Crystal	Case	Method	Remark	Thermochemical threshold energy at 0 K [eV]
the gas-phase ion-pair formation e⁻ + BMe2(AsH3) → BMe2⁻ + AsH3⁺ + e⁻	-	PBE0-D3(BJ)//ωB97X-D3(BJ)	not checked against measurements; the neutral has a lower form	10.43
gas-phase dissociative electron attachment e⁻ + PH2(OSiMe3) → PH2⁻ + OSiMe3	-	PBE0-D3(BJ)//ωB97X-D3(BJ)	not checked against measurements	2.66
gas-phase dissociative electron attachment e⁻ + RuEt(CO)2 → Ru(CO)2 + C2H5⁻	-	CCSD(T)//ωB97X-D3(BJ)	not checked against measurements	2.71
gas-phase reaction e + SiF2(NiPr2) → NiPr2⁺ + SiF2⁻ + e (ion-pair formation, rearranged cation)	-	ωB97M-V//ωB97X-D3(BJ)	not checked against measurements	6.71
gas-phase dissociative electron attachment e⁻ + GaH2(OtBu) → GaH(OtBu) + H⁻	-	CCSD(T)//ωB97X-D3(BJ)	not checked against measurements	2.66
the gas-phase dissociative ionization e⁻ + Sc(vinyl)Cl2 → Sc(vinyl)Cl + Cl⁺ + 2 e⁻	-	ωB97M-V//ωB97X-D3(BJ)	not checked against measurements	18.22
gas-phase dissociative electron attachment e⁻ + SiHMe(OEt)2 → SiH(OEt)2⁻ + CH3	-	ωB97M-V//ωB97X-D3(BJ)	not checked against measurements	2.71
gas-phase reaction e + BaS → Ba⁺ + S + 2e	-	PBE0-D3(BJ)//ωB97X-D3(BJ)	not checked against measurements	9.74
the gas-phase dissociative electron attachment e⁻ + MgHEt → MgEt + H⁻	-	r2SCAN-D4//ωB97X-D3(BJ)	not checked against measurements	2.11
the gas-phase ion-pair formation e⁻ + TeHPh → TeH⁻ + Ph⁺ + e⁻	-	r2SCAN-D4//ωB97X-D3(BJ)	not checked against measurements	8.70
gas-phase dissociative ionization e⁻ + SbH2(OMe) → SbH(OMe)⁺ + H + 2 e⁻	-	ωB97M-V//ωB97X-D3(BJ)	not checked against measurements	10.44
gas-phase dissociative ionization e⁻ + Mg(iPr-amd) → Mg⁺ + iPr-amd + 2 e⁻	iPr-amd: N,N'-diisopropylacetamidinato	ωB97M-V//ωB97X-D3(BJ)	not checked against measurements	9.97